First-principles data

Formula, Symmetry, System, Method, Result
CuBe2GaTe4, I-42m, -, "HSE06, of the electrons alone, at long wavelengths", birefringence magnitude 0.016; optical refractive index 2.822
NiHg, Pm-3m, -, r2SCAN with the coupling to phonons, electronic heat capacity coefficient γel (r2SCAN functional) 3.35 mJ/(mol K²)
NaSbF6, Fm-3m, "gap: HSE06, wavelength: 589, thickness: 500", "r2SCAN with independent particles and HSE06's gap, at 589 nm", sub-direct-gap refractive index n(589 nm) 1.33; Δn at 589 nm (for hν < direct Eg) 0.000
ThRhSb, F-43m, -, HSE06, calculated bandgap 1.19 eV
powellite (CaMoO4), -, -, "r2SCAN, averaged at 300 K", direction-averaged hole mass 3.10 m0
cubic K2SiF6, Fm-3m, -, r²SCAN, ε_inf 1.86; frequency of the lowest-lying optic mode at the zone centre 69 cm⁻¹; highest phonon frequency at Γ with the non-analytical term correction 807 cm⁻¹
K2NiF6, Fm-3m, -, "r2SCAN, of the electrons alone, at long wavelengths", birefringence magnitude 0.000; optical refractive index 1.534
Heusler Fe2VAl, -, -, PBEsol, PBEsol (∂P/∂T)_V at room temperature 5.20 MPa/K